Q: What does HSE06+SOC give for half-Heusler HfPdSn?
A: The undoped Seebeck coefficient α at room temperature (scattering rate ∝ DOS) is -434 μV/K, the undoped Seebeck coefficient α at 600 K (scattering rate ∝ DOS) is -205 μV/K and the undoped Seebeck coefficient α at 900 K (scattering rate ∝ DOS) is -132 μV/K.

Task: estimate the r²SCAN result for La3BiO4Se3 in Amm2.
Answer: frequency of the highest polar LO mode 499 cm^-1

Q: What does r²SCAN and r²SCAN+rVV10 give for Ag2BaGeSe4 in I222?
A: The frequency of the highest polar LO mode is 289 cm^-1.

Q: What does r²SCAN give for Mg3Ga2S6 (magnesium gallium sulfide) in R3?
A: The frequency of the highest polar LO mode is 441 cm^-1.